Calculated properties

PBE+D3 predicts that Bi2SbAsSe3Te3 in Pm (remark: doubtful: it includes the strain energy of another functional's geometry) has an energy of mixing from Bi2Sb2Se3Te3 and Bi2As2Se3Te3 in the Cm structure of 2.744 meV/atom.